Simulation summary

## WNbIrPt (space group Pmm2, #25)
revPBE results
density of states within about 0.2 eV of the Fermi energy: 0.694 states/eV per atom
mean magnitude of the group velocity on the Fermi surface: 4.403 10⁵ m/s

## Hf2Ti2C3N (space group R3m, #160), +1.6% uniaxial strain along [1-100], other dimensions held
PBE results
density of states within about 0.2 eV of the Fermi energy: 0.190 states/eV per atom
E(ε) − E(0): 4.189 meV/atom
σ_uniaxial (tensile > 0): 7.489 GPa

## FeCo2Ni (space group P4/mmm, #123), +0.5% biaxial strain in the (100) plane
PBEsol results
density of states within about 0.2 eV of the Fermi energy: 0.906 states/eV per atom
mean magnitude of the group velocity on the Fermi surface: 3.057 10⁵ m/s
spin polarisation in the vicinity of the Fermi level: -59.51 %
highest spin magnetic moment among all atomic sites: 2.592 μ_B
E(ε) − E(0): 0.293 meV/atom
average of the two in-plane principal stresses (tension taken as positive): 1.129 GPa

## TaWC2 (space group P4/mmm, #123), -1.2% biaxial strain in the (001) plane
r2SCAN results
density of states within about 0.2 eV of the Fermi energy: 0.390 states/eV per atom
mean magnitude of the group velocity on the Fermi surface: 8.413 10⁵ m/s
average of the two in-plane principal stresses (tension taken as positive): -10.96 GPa